Calculated properties

r2SCAN+rVV10 gives the reaction Hf-O + H2 → Hf-H + H-O of one molecule with one Hf-O bond in amorphous phase of HfSiO4 (at one 2.07 Å bond picked as typical, with the attacked Hf bonded to 6 O, and the leaving O to 1 Si and 2 Hf at angles of 100° and 141° to the bond) (remark: not checked against measurements; a learned potential made the glass; the search is unsure in glasses with a metal) an energy of the unreacted molecule adjacent to the bond vs. the isolated molecule and guest-free glass of 0.17 eV.

transition-state theory with Eckart tunneling on CCSD(T)//ωB97X-D3(BJ) gives the gas-phase oxidative addition of SiH2Cl2 to Ni(CO)3 to form Ni(SiH2Cl)Cl(CO)3 (remark: the same calculation in ωB97M-V missed its lab check on rates; a large T1 diagnostic; may be far slower at low pressure; its basis overbinds saddles with such heavy atoms, so the barrier is probably too low) a log₁₀[k∞(100 °C)/(cm³ molec⁻¹ s⁻¹)] of -28.3, a log₁₀[k∞(200 °C)/(cm³ molec⁻¹ s⁻¹)] of -25.5, a log₁₀[k∞(300 °C)/(cm³ molec⁻¹ s⁻¹)] of -23.6 and a log₁₀[k∞(400 °C)/(cm³ molec⁻¹ s⁻¹)] of -22.2.

transition-state theory on r2SCAN+rVV10 gives the reaction Si-O + H2O → Si-OH + H-O of one molecule with one Si-O bond in B-doped silica glass with B/Si = 4/15 (simulated as Si30B8O72) (at one 1.62 Å bond picked for a low transition state, with the attacked Si bonded to 4 O, and the leaving O to 2 Si at an angle of 149° to the bond) (remark: not checked against measurements; the glass is a bond-switching model; may be several orders of magnitude too high; no tunnelling or back reaction) a log10 of the first-order rate constant in s⁻¹ at 25 °C for a molecule adjacent to the bond of -0.2 and a lg r at 25 °C (reaction frequency r per bond in s⁻¹, gas uptake equilibrated at 1 bar) of -4.8.

transition-state theory on HSE06-D3(BJ)//r2SCAN+rVV10 predicts that the reaction O-[C6H11]* + Ru(EtCp)2 → O-Ru(EtCp)* + [C6H11]EtCp (Ru(EtCp)2 = bis(ethylcyclopentadienyl)ruthenium) at a full inhibitor layer of 3-hexyne (bound by hexyne + H* → C6H11*; 2.5 per nm²) on amorphous HfO2 surface bearing 6.7 OH groups per nm² (1.19 nm² cell, gas at 10 Pa) (remark: not checked against measurements; an unconfirmed saddle; one patch of a glass that a learned potential made; with estimated vibrations) has a log10 k_fwd (k_fwd in s⁻¹, adsorbed reactant) at 250 °C of -26.0.

optB88-vdW//rev-vdW-DF2 gives CH3CHCH(ads) → CH3CCH(ads) + H(ads) on the W(110) surface (remark: not checked against measurements) a reaction energy for separately adsorbed reactants and products of -1.31 eV.

CCSD(T)//ωB97X-D3(BJ) gives the gas-phase dissociative ionization e⁻ + TaO2H → TaO2⁺ + H + 2 e⁻ (remark: not checked against measurements) a thermochemical threshold at 0 K of 11.58 eV.

rev-vdW-DF2 predicts that an interstitial hydrogen impurity just beneath the (111) face of iridium (the most weakly bound atom of an adsorbed layer of 10.3 H atoms/nm² (6 per cell), with the others left on the surface, most stable site 2.15 to 4.3 Å deep) has a H local vibrational mode (LVM) frequency, lowest of three, host frozen of 520 cm^-1, a second lowest of the three H normal-mode frequencies in a rigid host of 549 cm^-1 and a highest of the three H normal-mode frequencies in a rigid host of 569 cm^-1.

PBEsol gives N_i defect in an MIM stack, Pt(111)/a-HfO2/Pt(111) (0.9 Å from the electrode's outer plane at interface 1, 9.9×10¹³ per cm²) (remark: one site in one model; only its sign was checked against measurements) a shift of the metal/oxide barrier for electrons (positive toward higher effective work function) of 0.00 eV.

DD-r2SCAN gives a vacancy of O next to a vacancy of Zr in ZrSiO4 (space group I41/amd) (in its lowest form at each charge) (remark: not checked against measurements) a relaxation volume ΔV_rel of the 0 charge state of 5.1 Å^3, a dE_f/dε for biaxial strain in the (001) plane, tension positive, q = 0 of -25 meV/%, a lowest slope of formation energy vs. tensile strain among defect orientations, uniaxial stress along [100], charge 0 of -125 meV/% and a strain derivative of the defect formation energy for uniaxial stress along [100] (tensile strain positive), charge state 0, maximum over defect orientations of 101 meV/%.

transition-state theory on PBE0-D3(BJ) with Lindemann falloff predicts that the gas-phase reaction Cu(iPr-amd) → Cu(CH3) + CH3CH(CH3)NC(CH3)NCHCH3 (iPr-amd: N,N'-diisopropylacetamidinate) (remark: the same calculation in ωB97M-V missed its lab check on main-group rates; the saddle lies below the separated products) has a lg(k/s⁻¹) at 300 °C in 100 Pa of N2 of 4.0.

r2SCAN+rVV10 predicts that the reaction Si-O + H2 → Si-H + H-O of one molecule with one Si-O bond in Si28B6P4O75 glass (a borophosphosilicate with Si, B and P in the atomic proportions 14:3:2) (at one 1.61 Å bond picked for a low transition state, with the attacked Si bonded to 4 O, and the leaving O to 2 Si at an angle of 149° to the bond) (remark: this method missed its lab check on reaction energies; the glass is a bond-switching model) has a ΔEr with respect to the isolated gas molecule and the empty glass host (exothermic if < 0) of 0.91 eV.

transition-state theory on RPBE with r2SCAN+rVV10's prefactor gives a Mo adatom on a pseudomorphic monolayer of Pd on Mo(110) (remark: not checked against measurements; functionals disagree on its spin; the added element's arrangement is assumed) a Γ_hop per path in the easiest direction at 25 °C of 8e+06 s⁻¹, a Γ_hop per path in the easiest direction at 100 °C of 1e+08 s⁻¹, a Γ_hop per path in the easiest direction at 250 °C of 1.8e+09 s⁻¹ and a Γ_hop per path in the easiest direction at 400 °C of 9.2e+09 s⁻¹.

HSE06 on r2SCAN geometries predicts that an O atom (bonded to 2 In and 1 Zn at 1.90 to 2.08 Å) in amorphous InGaZnO_x (In/Ga/Zn molar ratio 2/1/2) (defect-free, quenched sample 1) (remark: such values missed their lab check; a learned potential made the glass) has an oxygen-17 quadrupolar coupling C_Q of 5.96 MHz.

r2SCAN with HSE06 band edges predicts that Zn on Si's site in alpha-Si3N4 (space group P31c) (on the 6c site with 4 N neighbours at a mean 1.73 Å, with the pure elements as reservoirs) (remark: not checked against measurements) has a formation energy with the Fermi level at midgap of 3.32 eV and a stable charge state q at midgap EF of -2 e.

LDA gives NaTaO3 perovskite ((001) film at -3% biaxial strain, space group Pna21) (remark: not checked against measurements) a strain energy relative to the unstrained cell of 107.2 meV per formula unit and an average biaxial stress (+ tensile, − compressive) of -10.3 GPa.

harmonic transition-state theory on RPBE//rev-vdW-DF2 gives the surface reaction Zn(C2H5)_ad → Zn_ad + C2H5_ad on Co(0001) a log₁₀ of the forward rate constant kf (s⁻¹) at 200 °C of -1.4, a log₁₀ of the forward rate constant kf (s⁻¹) at 300 °C of 0.9, a log₁₀ of the forward rate constant kf (s⁻¹) at 400 °C of 2.5 and a lg(k_rev/s⁻¹) at 300 °C, site-normalised, unit coverages of 7.1.

transition-state theory with Eckart tunneling on ωB97M-V//ωB97X-D3(BJ) predicts that the gas-phase oxidative addition of H2O to IrH(CO)3 to form IrH2(OH)(CO)3 (remark: this method missed its lab check on rates; may be far slower at low pressure) has a log₁₀[k∞(100 °C)/(cm³ molec⁻¹ s⁻¹)] of -32.0, a log₁₀[k∞(200 °C)/(cm³ molec⁻¹ s⁻¹)] of -28.2, a log₁₀[k∞(300 °C)/(cm³ molec⁻¹ s⁻¹)] of -25.6 and a log₁₀[k∞(400 °C)/(cm³ molec⁻¹ s⁻¹)] of -23.7.

BEEF-vdW on rev-vdW-DF2 geometries predicts that an ordered monolayer of the aminosilane C14H16F17NSi (O-H* + R-SiMe2(NMe2) → O-SiMe2R* + HNMe2, R = 1H,1H,2H,2H-perfluorodecyl) on α-quartz SiO2(0001) with 9.7 geminal silanols per nm² (1.95 molecules per nm², 2 per cell) (remark: not checked against measurements) has a SAM formation energy per molecule vs the unfunctionalized surface and gas-phase precursor (negative if exothermic) of -1.30 eV.

ωB97X-D3(BJ) gives gaseous Mo(NtBu)(NH2)2⁺ (doublet, cation of: diamido(tert-butylimido)molybdenum) a ZPVE of 4.862 eV.

PBEsol on r2SCAN+rVV10 geometries gives the RP-type layered perovskite Sr4Hf3O10 (stress-free, space group P21/c, the ideal Ruddlesden-Popper cell's axes a ≤ b) (remark: this method missed its lab check; the Ruddlesden-Popper cell can't hold tilts that may lower it) an a-axis high-frequency permittivity ε∞ of 4.28, an ion-clamped dielectric constant along b of 4.28 and an ε∞ along c of 4.26.

rev-vdW-DF2 predicts that an ordered monolayer of the amine C6H7N (R-NH2 → RNH2*, R = phenyl) on clean Cu(111) (3.64 molecules per nm², 1 per cell) (remark: this kind of calculation missed its lab check) has an adlayer thickness from the outermost atom of the uncoated surface to that of the adsorbates, disregarding hydrogen of 5.4 Å.

ωB97X-D3(BJ) gives the gas-phase reaction Al(CH3)3 + Si(OH)(OSiH3)3 → Al(CH3)2(OH) + Si(CH3)(OSiH3)3 (second reactant: a molecular model of a lone silanol; surface modeled: silica) a ΔS_rxn at 298 K and 1 bar of -17.7 J/(mol K) and a ΔZPVE from reactants to products of 4.8 kJ/mol.

HSE06-D3(BJ)//r2SCAN+rVV10 gives the etch step (*Si)SiH2(OH) + H(g) → *Si• + SiH3(OH)(g) (H• breaking the last Si-Si back bond) on Si(111) with a single hydrogen atom chemisorbed on each first-layer silicon atom (1.15 nm² cell) (remark: not checked against measurements; a state may be no true minimum) a reaction energy from separated reactants to adsorbed products of -1.09 eV and a desorption energy of the gas-phase product of 0.32 eV.

PBEsol predicts that Si-site W at the symmetric tilt grain boundary with (114) boundary plane and [1-10] tilt axis in C11b WSi2 (one antisite atom per 0.82 nm²) (remark: not checked against measurements) has a solute binding energy at the most stable site relative to a substitutional site in bulk WSi2, negative if bound of -3.04 eV.

LAK ΔSCF on r2SCAN geometries predicts that an In atom (neighbours O at 2.03, 2.11, 2.17 and 2.23 Å; H at 2.02 Å; nearest metal In at 3.14 Å; 2.02 Å from the defect) at an O vacancy holding one H (charge +1; as H on metal; the missing O was bonded to 3 In; nearest metals In at 2.1 Å, In at 2.1 Å, In at 2.2 Å, Zn at 2.9 Å and Ga at 3.4 Å) in a-InGaZnO4 cooled at a rate of 3 × 10¹² K/s (remark: not checked against measurements; a learned potential made the glass; without the cell's charged background, about 0.2 eV higher per unit of positive charge) has an In 3d XPS binding energy shift vs. the mean over In atoms in the defect-free film of 0.71 eV.

r2SCAN + Boltzmann transport with a constant mean free path predicts that LiZrSe2 (space group P-3m1, #164) (r2SCAN structure) (remark: not checked against measurements; the lattice has imaginary phonons at 295 K in one or more functionals) has a transverse orbital magnetoresistance Δρ/ρ at Bλ = 100 T nm (averaged over three axes) of 0.33 %, a transverse orbital magnetoresistance Δρ/ρ at Bλ = 1000 T nm (averaged over three axes) of 18 %, an orbital magnetoresistance with field parallel to current (average of three axes, B times mean free path = 100 T nm) of 0.12 % and an orbital magnetoresistance with field parallel to current (average of three axes, B times mean free path = 1000 T nm) of 8.7 %.

r2SCAN predicts that Ti substituting for Cu at the (101)[010] symmetric tilt grain boundary in θ-CuAl2 (1.08 solute atoms per nm²) (remark: not checked against measurements; a lower structure of the clean boundary exists) has a segregation energy from the same sort of site in bulk CuAl2 (negative if bound) at the most stable site of -0.43 eV.

ωB97M-V//ωB97X-D3(BJ) gives gaseous Si(NHSiMe3) (name: (trimethylsilylamido)silicon) (remark: not checked against measurements; a ground state's spin is unsure) an adiabatic electron affinity (AEA) of 0.23 eV and a vertical photodetachment energy of the anion of 0.40 eV.

RPBE//r2SCAN+rVV10 predicts that the etch step O3(g) → O (on 2 C) + O2 (near the surface, with no covalent bond to it) (O3 breaking its O-O bond) on free sheet of graphene (1.30 nm² cell) (remark: not checked against measurements; its electronic state is in doubt) has a pre-reaction adsorption energy, negative for a bound state of -0.07 eV and an energy of the product relative to the separated reactants of -0.12 eV.

rev-vdW-DF2 predicts that the SiF2N(CH3)2* → SiFN(CH3)2* + F* step on ruthenium/silicon-terminated CsCl-type RuSi(110) has a silicon-fluorine distance in the activated complex (bond being broken) of 2.41 Å, a ν‡ (magnitude of the imaginary frequency, fixed slab) of 29 cm^-1, a net adsorbate charge at the transition state from Bader analysis of -0.40 e and a ΔZPE‡ (forward) of -0.06 eV.

r2SCAN gives an O atom (bonded to 1 In, 1 Ga and 1 Zn; 3.74 Å from the defect) at interstitial H (charge -1; as a hydroxyl; nearest metals In at 2.6 Å, In at 2.6 Å, In at 2.8 Å, Zn at 3.1 Å and In at 3.2 Å) in amorphous InGaZnO_x (In/Ga/Zn molar ratio 2/2/1) (remark: such values missed their lab check; a learned potential made the glass; metals trap two of the electrons, and in HSE06 such forms are almost never as stable as charge +1; includes a lasting rearrangement of the glass) an oxygen-17 quadrupolar coupling C_Q of 5.27 MHz and a quadrupolar asymmetry parameter ηQ of 0.70.

HSE06 predicts that an N vacancy near the interface of SiO2 on Si3N4 (1.1 Å into the amorphous Si3N4 from interface 2, at a site bonded to 3 Si) (remark: one site in one model; the defect moves or rebonds away from this site) has a total spin magnetisation in charge state 0 of 1 μ_B, a R_min(Si-Si) across the vacancy (charge 0) of 2.75 Å and a Hirshfeld spin on the main spin-bearing atom, Si, q = 0 of 0.43 μ_B.